Formula	Symmetry	Functional	Result
LaAlN$_{2}$	P4/nmm	HSE06 hybrid DFT	p-type Fermi surface complexity factor calculated with the HSE06 hybrid functional 18.6; minimum effective mass of holes over all directions at the HSE06 level 0.48 mₑ; HSE06 minimum direct VB1–VB2 splitting near the VBM 0.00 eV; assured hole Fermi surface complexity factor (HSE06) 12.8; assured HSE06 hole DOS effective mass 3.84 mₑ
BeB$_{12}$N$_{2}$	R$\bar{3}$m	HSE06 hybrid DFT	p-type Fermi surface complexity factor calculated with the HSE06 hybrid functional 3.6; minimum effective mass of holes over all directions at the HSE06 level 0.43 mₑ; maximum effective mass of holes over all directions with the HSE06 hybrid functional 0.60 mₑ; HSE06 minimum direct VB1–VB2 splitting near the VBM 0.87 eV; assured hole Fermi surface complexity factor (HSE06) 1.1; assured HSE06 hole DOS effective mass 0.57 mₑ
Mg$_{9}$Sb$_{2}$AsN$_{3}$	P$\bar{3}$m1	HSE06 hybrid DFT	p-type Fermi surface complexity factor calculated with the HSE06 hybrid functional 1.4; minimum effective mass of holes over all directions at the HSE06 level 0.39 mₑ; maximum effective mass of holes over all directions with the HSE06 hybrid functional 0.41 mₑ; HSE06 minimum direct VB1–VB2 splitting near the VBM 0.00 eV; assured hole Fermi surface complexity factor (HSE06) 1.4; assured HSE06 hole DOS effective mass 0.52 mₑ
CdBeSe2	Cc	HSE06 hybrid DFT	p-type Fermi surface complexity factor calculated with the HSE06 hybrid functional 1.0; minimum effective mass of holes over all directions at the HSE06 level 0.49 mₑ; maximum effective mass of holes over all directions with the HSE06 hybrid functional 1.17 mₑ; HSE06 minimum direct VB1–VB2 splitting near the VBM 0.03 eV; assured hole Fermi surface complexity factor (HSE06) 1.0; assured HSE06 hole DOS effective mass 0.73 mₑ
Tl$_{4}$In$_{3}$AlS$_{8}$	Cc	HSE06 hybrid DFT	p-type Fermi surface complexity factor calculated with the HSE06 hybrid functional 1.0; minimum effective mass of holes over all directions at the HSE06 level 0.39 mₑ; maximum effective mass of holes over all directions with the HSE06 hybrid functional 0.79 mₑ; HSE06 minimum direct VB1–VB2 splitting near the VBM 0.27 eV; assured hole Fermi surface complexity factor (HSE06) 1.0; assured HSE06 hole DOS effective mass 0.57 mₑ
Ag2MgSn2Cl8	C2/m	HSE06 hybrid DFT	p-type Fermi surface complexity factor calculated with the HSE06 hybrid functional 3.3; minimum effective mass of holes over all directions at the HSE06 level 1.43 mₑ; maximum effective mass of holes over all directions with the HSE06 hybrid functional 4.34 mₑ; HSE06 minimum direct VB1–VB2 splitting near the VBM 0.03 eV; assured hole Fermi surface complexity factor (HSE06) 2.5; assured HSE06 hole DOS effective mass 4.20 mₑ
CaH2	Fm-3m	HSE06 hybrid DFT	p-type Fermi surface complexity factor calculated with the HSE06 hybrid functional 1.0; minimum effective mass of holes over all directions at the HSE06 level 0.30 mₑ; maximum effective mass of holes over all directions with the HSE06 hybrid functional 0.30 mₑ; assured hole Fermi surface complexity factor (HSE06) 1.0; assured HSE06 hole DOS effective mass 0.29 mₑ
CuAlSeS	I2$_{1}$2$_{1}$2$_{1}$	HSE06 hybrid DFT	p-type Fermi surface complexity factor calculated with the HSE06 hybrid functional 1.0; minimum effective mass of holes over all directions at the HSE06 level 1.00 mₑ; maximum effective mass of holes over all directions with the HSE06 hybrid functional 1.35 mₑ; HSE06 minimum direct VB1–VB2 splitting near the VBM 0.06 eV; assured hole Fermi surface complexity factor (HSE06) 1.0; assured HSE06 hole DOS effective mass 1.23 mₑ
Zn$_{3}$BeSe$_{4}$	P$\bar{4}$m2	HSE06 hybrid DFT	p-type Fermi surface complexity factor calculated with the HSE06 hybrid functional 0.8; minimum effective mass of holes over all directions at the HSE06 level 0.53 mₑ; maximum effective mass of holes over all directions with the HSE06 hybrid functional 0.77 mₑ; HSE06 minimum direct VB1–VB2 splitting near the VBM 0.09 eV; assured hole Fermi surface complexity factor (HSE06) 0.8; assured HSE06 hole DOS effective mass 0.50 mₑ
Mg4As2Te	I-4m2	HSE06 hybrid DFT	p-type Fermi surface complexity factor calculated with the HSE06 hybrid functional 0.8; minimum effective mass of holes over all directions at the HSE06 level 0.71 mₑ; maximum effective mass of holes over all directions with the HSE06 hybrid functional 1.35 mₑ; HSE06 minimum direct VB1–VB2 splitting near the VBM 0.10 eV; assured hole Fermi surface complexity factor (HSE06) 0.8; assured HSE06 hole DOS effective mass 0.75 mₑ
Cu$_{2}$HgSiTe$_{3}$S	Cm	HSE06 hybrid DFT	p-type Fermi surface complexity factor calculated with the HSE06 hybrid functional 1.2; minimum effective mass of holes over all directions at the HSE06 level 0.15 mₑ; maximum effective mass of holes over all directions with the HSE06 hybrid functional 1.06 mₑ; HSE06 minimum direct VB1–VB2 splitting near the VBM 0.13 eV; assured hole Fermi surface complexity factor (HSE06) 1.2; assured HSE06 hole DOS effective mass 0.35 mₑ
Mg$_{3}$AsP	P3m1	HSE06 hybrid DFT	p-type Fermi surface complexity factor calculated with the HSE06 hybrid functional 2.3; minimum effective mass of holes over all directions at the HSE06 level 0.14 mₑ; maximum effective mass of holes over all directions with the HSE06 hybrid functional 1.39 mₑ; HSE06 minimum direct VB1–VB2 splitting near the VBM 0.31 eV; assured hole Fermi surface complexity factor (HSE06) 2.3; assured HSE06 hole DOS effective mass 0.62 mₑ
BeCdSn2P4	I-4	HSE06 hybrid DFT	p-type Fermi surface complexity factor calculated with the HSE06 hybrid functional 1.2; minimum effective mass of holes over all directions at the HSE06 level 0.39 mₑ; maximum effective mass of holes over all directions with the HSE06 hybrid functional 0.47 mₑ; HSE06 minimum direct VB1–VB2 splitting near the VBM 0.06 eV; assured hole Fermi surface complexity factor (HSE06) 1.2; assured HSE06 hole DOS effective mass 0.47 mₑ
In$_{3}$TaSe$_{4}$	I$\bar{4}$3m	HSE06 hybrid DFT	p-type Fermi surface complexity factor calculated with the HSE06 hybrid functional 5.2; minimum effective mass of holes over all directions at the HSE06 level 1.73 mₑ; maximum effective mass of holes over all directions with the HSE06 hybrid functional 1.73 mₑ; HSE06 minimum direct VB1–VB2 splitting near the VBM 0.05 eV; assured hole Fermi surface complexity factor (HSE06) 4.2; assured HSE06 hole DOS effective mass 4.29 mₑ
Be$_{2}$AlCN	P6$_{3}$/mmc	HSE06 hybrid DFT	p-type Fermi surface complexity factor calculated with the HSE06 hybrid functional 1.3; minimum effective mass of holes over all directions at the HSE06 level 0.21 mₑ; maximum effective mass of holes over all directions with the HSE06 hybrid functional 0.91 mₑ; HSE06 minimum direct VB1–VB2 splitting near the VBM 0.10 eV; assured hole Fermi surface complexity factor (HSE06) 1.3; assured HSE06 hole DOS effective mass 0.52 mₑ
MgHg$_{4}$S$_{5}$	I$\bar{4}$m2	HSE06 hybrid DFT	p-type Fermi surface complexity factor calculated with the HSE06 hybrid functional 1.2; minimum effective mass of holes over all directions at the HSE06 level 0.93 mₑ; maximum effective mass of holes over all directions with the HSE06 hybrid functional 2.16 mₑ; HSE06 minimum direct VB1–VB2 splitting near the VBM 0.02 eV; assured hole Fermi surface complexity factor (HSE06) 1.2; assured HSE06 hole DOS effective mass 1.32 mₑ
Pb3WN4	I-43m	HSE06 hybrid DFT	p-type Fermi surface complexity factor calculated with the HSE06 hybrid functional 6.5; minimum effective mass of holes over all directions at the HSE06 level 0.89 mₑ; maximum effective mass of holes over all directions with the HSE06 hybrid functional 0.89 mₑ; HSE06 minimum direct VB1–VB2 splitting near the VBM 0.38 eV; assured hole Fermi surface complexity factor (HSE06) 6.5; assured HSE06 hole DOS effective mass 3.11 mₑ
Mg$_{3}$SeS$_{2}$	Immm	HSE06 hybrid DFT	p-type Fermi surface complexity factor calculated with the HSE06 hybrid functional 4.1; minimum effective mass of holes over all directions at the HSE06 level 0.28 mₑ; maximum effective mass of holes over all directions with the HSE06 hybrid functional 39.16 mₑ; HSE06 minimum direct VB1–VB2 splitting near the VBM 0.13 eV; assured hole Fermi surface complexity factor (HSE06) 2.6; assured HSE06 hole DOS effective mass 1.28 mₑ
chalcopyrite CuBSe$_{2}$	-	HSE06 hybrid DFT	p-type Fermi surface complexity factor calculated with the HSE06 hybrid functional 1.0; minimum effective mass of holes over all directions at the HSE06 level 0.39 mₑ; maximum effective mass of holes over all directions with the HSE06 hybrid functional 0.65 mₑ; HSE06 minimum direct VB1–VB2 splitting near the VBM 0.25 eV; assured hole Fermi surface complexity factor (HSE06) 1.0; assured HSE06 hole DOS effective mass 0.52 mₑ